{"formula": "BaSr2TaN3", "sg": "Amm2", "xc": "hybrid DFT (HSE06)", "ΔE_mix vs. Cmcm Sr3TaN3 and Cmcm Ba3TaN3 [meV/atom]": 21.94}
{"formula": "Ba3Sr3Ta2N6", "sg": "Pm", "xc": "hybrid DFT (HSE06)", "remark": "doubtful: the cell and its end members may not have kept one structure", "ΔE_mix vs. Cmcm Sr3TaN3 and Cmcm Ba3TaN3 [meV/atom]": 15.27}